First-principles data

compound & symmetry & system & functional & density of states within about 0.4 eV of the Fermi level [states/eV per atom] \\
\hline
Si3Sn & P3m1 & at 1.5 GPa & DFT (r2SCAN) & 0.081 \\